{"formula": "ordered In0.6Ga0.4As", "sg": "Imm2", "xc": "GGA-PBEsol", "bulk modulus [GPa]": 60}
{"formula": "ordered WGe0.4Si1.6", "sg": "I4mm", "xc": "PET-MAD-S 1.6 (machine-learned potential)", "bulk modulus [GPa]": 195}
{"formula": "ordered Hf0.5Ti0.5Ge0.5Si1.5", "sg": "C2", "xc": "MACE-MPA-0 (machine-learned potential)", "bulk modulus [GPa]": 149}
{"formula": "Ga6TaY", "sg": "I4mm", "xc": "GGA-PBE", "bulk modulus [GPa]": 83}
{"formula": "Al2Ta5C3", "sg": "R-3m", "xc": "PET-OMat-S (machine-learned potential)", "bulk modulus [GPa]": 205}
{"formula": "InAlMgS4", "sg": "Imma", "xc": "PET-OMAD-S (machine-learned potential)", "bulk modulus [GPa]": 73}
{"formula": "AgPd3", "sg": "Pm-3m", "xc": "GGA-PBEsol", "bulk modulus [GPa]": 180}
{"formula": "HgCd2S3", "sg": "P3m1", "xc": "PET-OMat-S (machine-learned potential)", "bulk modulus [GPa]": 52}
{"formula": "TiCs2BrCl5", "sg": "I4mm", "xc": "PET-MAD-S 1.6+D3(BJ) (machine-learned potential)", "bulk modulus [GPa]": 15}
{"formula": "ordered CsPbBr1.5Cl1.5", "sg": "Fmmm", "xc": "MACE-MPA-0+D3(BJ) (machine-learned potential)", "bulk modulus [GPa]": 22}
{"formula": "ordered AlP0.5As0.5", "sg": "Pm", "xc": "PET-MAD-S 1.6 (machine-learned potential)", "bulk modulus [GPa]": 73}
{"formula": "Ga3In3SbP5", "sg": "P31m", "xc": "PET-OMat-S+D3(BJ) (machine-learned potential)", "bulk modulus [GPa]": 66}
{"formula": "ordered Mg0.375Cd0.625S", "sg": "Pm", "xc": "PET-OMAD-S+D3(BJ) (machine-learned potential)", "bulk modulus [GPa]": 63}
{"formula": "InGa2AlSb2As2", "sg": "Cm", "xc": "PET-OMAD-S (machine-learned potential)", "bulk modulus [GPa]": 53}
{"formula": "AlIn3P2AsSb", "sg": "Pmm2", "xc": "PET-OMat-S (machine-learned potential)", "bulk modulus [GPa]": 53}
{"formula": "NbZrHfN3", "sg": "Imm2", "xc": "PET-OMat-S (machine-learned potential)", "bulk modulus [GPa]": 258}
{"formula": "Ni2CoFe", "sg": "Pmmm", "xc": "MACE-MPA-0 (machine-learned potential)", "bulk modulus [GPa]": 202}
{"formula": "Al3Ru4Ge", "sg": "Im-3m", "xc": "PET-OMAD-S (machine-learned potential)", "bulk modulus [GPa]": 211}
{"formula": "zinc-blende Si0.5Ge0.5", "xc": "GGA-PBE", "bulk modulus [GPa]": 74}
{"formula": "CrReO4", "sg": "P-43m", "xc": "MACE-MPA-0 (machine-learned potential)", "bulk modulus [GPa]": 55}
{"formula": "Ni4ReMo", "sg": "C2/m", "xc": "PET-OMat-S (machine-learned potential)", "bulk modulus [GPa]": 243}
{"formula": "Al9Sr2Ba3", "sg": "R3m", "xc": "PET-MAD-S 1.6 (machine-learned potential)", "bulk modulus [GPa]": 39}
{"formula": "ordered AlP0.75As0.25", "sg": "R3m", "xc": "PET-MAD-S 1.6 (machine-learned potential)", "bulk modulus [GPa]": 77}
{"formula": "Sn3Se2S4", "sg": "P-1", "xc": "MACE-MPA-0+D3(BJ) (machine-learned potential)", "bulk modulus [GPa]": 38}
{"formula": "Sn3HfGe2Si2O16", "sg": "P1", "xc": "MACE-MPA-0 (machine-learned potential)", "bulk modulus [GPa]": 14}
{"formula": "MgCaSe2", "sg": "P4/mmm", "xc": "GGA-PBEsol", "bulk modulus [GPa]": 57}
{"formula": "PtTiSi2", "sg": "P2_1/m", "xc": "PET-OMAD-S (machine-learned potential)", "bulk modulus [GPa]": 150}
{"formula": "CrTi2Zr2N5", "sg": "Immm", "xc": "SevenNet-0 (machine-learned potential)", "bulk modulus [GPa]": 252}
{"formula": "InScYN3", "sg": "P3m1", "xc": "GGA-PBEsol", "bulk modulus [GPa]": 185}
{"formula": "ordered CaAl3.5Ga0.5O7", "sg": "P1", "xc": "GGA-PBE", "bulk modulus [GPa]": 110}
{"formula": "Zr2CN", "sg": "P4/mmm", "xc": "GGA-PBEsol", "bulk modulus [GPa]": 254}
{"formula": "Zr3TeS2", "sg": "R32", "xc": "PET-MAD-S 1.6 (machine-learned potential)", "bulk modulus [GPa]": 119}